First-principles data

When C28H20N6 (P-1, No. 2) is calculated with r²SCAN+rVV10, the electron effective mass for density of states calculations is 7.9 m_e, the effective DOS Nc (T = 300 K) is 5.5e+20 cm⁻³, the energy separation between the two lowest conduction bands is 1.00 eV, the effective mass of holes is 4.1 m_e, the effective hole mass for density of states calculations is 4.5 m_e and the effective valence band density of states (300 K) is 2.4e+20 cm⁻³.